First-principles data

Q: What does PBE give for Ba3Ca3InBi2 (P-62m)?
A: The largest site-resolved magnetic moment is 0.06 μB, the magnetisation μ0M is 0.03 T, the abs((N_↑ − N_↓)/(N_↑ + N_↓)) at EF is 85 % and the ferromagnetic stabilization energy relative to the lowest competing magnetic order is 6 meV per magnetic atom.

Q: What does r²SCAN+U give for Mn2WF7 (P-1)?
A: The largest site-resolved magnetic moment is 4.08 μB, the magnetisation μ0M is 0.00 T and the ferromagnetic stabilization energy relative to the lowest competing magnetic order is -14 meV per magnetic atom.

Q: What does r2SCAN give for VCoGa8 (Fd-3m)?
A: The largest site-resolved magnetic moment is 1.06 μB, the magnetisation μ0M is 0.11 T, the abs((N_↑ − N_↓)/(N_↑ + N_↓)) at EF is 54 % and the ferromagnetic stabilization energy relative to the lowest competing magnetic order is 88 meV per magnetic atom.

Q: What does r2SCAN give for Y3FeO6 (Cmc2_1)?
A: The largest site-resolved magnetic moment is 3.62 μB, the magnetisation μ0M is 0.44 T and the ferromagnetic stabilization energy relative to the lowest competing magnetic order is 1 meV per magnetic atom.

Q: What does r2SCAN give for Na2Hg3F12 (C2/m)?
A: The largest site-resolved magnetic moment is 0.33 μB, the magnetisation μ0M is 0.00 T and the ferromagnetic stabilization energy relative to the lowest competing magnetic order is -2 meV per magnetic atom.

Q: What does r2SCAN give for Mn2FeIr5 (P4/mmm)?
A: The largest site-resolved magnetic moment is 3.48 μB, the magnetisation μ0M is 0.00 T, the abs((N_↑ − N_↓)/(N_↑ + N_↓)) at EF is 0.0 % and the ferromagnetic stabilization energy relative to the lowest competing magnetic order is -225 meV per magnetic atom.

Task: estimate the r²SCAN+U+rVV10 result for VF4 (I4_1md).
Answer: largest site-resolved magnetic moment 0.75 μB, magnetisation μ0M 0.19 T and ferromagnetic stabilization energy relative to the lowest competing magnetic order 3 meV per magnetic atom

Q: What does r²SCAN+rVV10 give for Y3Th2P4 (R-3m)?
A: The largest site-resolved magnetic moment is 0.13 μB, the magnetisation μ0M is 0.05 T, the abs((N_↑ − N_↓)/(N_↑ + N_↓)) at EF is 36 % and the ferromagnetic stabilization energy relative to the lowest competing magnetic order is 15.8 meV per magnetic atom.